crystal, symmetry, system, functional, ΔV_rel(Mn_i) [Å^3], Δμ_tot of the cell upon incorporation of a single Mn atom [μ_B]
tetragonal ZnBeGe2N4, #82, manganese at an interstitial site, r²SCAN, 19.9, 3